crystal & symmetry & theory & ΔH$_f$ [eV/atom] \\
\hline
cubic Al3 As4 Sb1 & P$\bar{4}$3m & DFT (PBEsol) & -0.1 \\